Q: What does GAM give for FeZnP2O7 (space group P1, #1) (remark: doubtful: the cell and its end members may not have kept one structure)?
A: The enthalpy of mixing ΔH_mix from the C2/m end members Fe2P2O7 and Zn2P2O7 is -10.29 meV/atom.